Computed values

* La4PTe2O (P2/m): DFT-PBEsol bulk modulus B 75 GPa
* CoRu2Pd (P4/mmm): DFT-PBEsol bulk modulus B 283 GPa
* CoWAs2 (P63/mmc): DFT-PBEsol bulk modulus B 202 GPa
* Ba2RuHgN (P4/mmm, #123): GAM bulk modulus B 46 GPa
* RuCo3Ni2 (Amm2, #38): DFT (r2SCAN) bulk modulus B 228 GPa
* TiNbSi2As2 (P4mm, #99): PET-OMAD-S (machine-learned potential) bulk modulus B 138 GPa
* BaSrSTe (R3m): hybrid DFT (HSE06) bulk modulus B 38 GPa
* TiIrCu4 (F-43m): DFT-PBEsol bulk modulus B 206 GPa